r²SCAN predicts that an O atom (bonded to 1 In, 1 Ga and 1 Zn; 2.48 Å from the defect) at interstitial H (charge +1; as a hydroxyl; nearest metals Zn at 2.2 Å, Zn at 2.4 Å, Zn at 2.7 Å, In at 2.7 Å and In at 2.9 Å) in amorphous InGaZnO4 (remark: not checked against measurements; a learned potential made the glass; without the cell's charged background, about 0.2 eV higher per unit of positive charge; with the core hole its sign may differ) has an initial-state O 1s core-level binding energy shift relative to the O average in the defect-free film of -0.02 eV and an O 1s binding energy shift without final-state effects, relative to the same atom in the absence of the defect of -0.07 eV.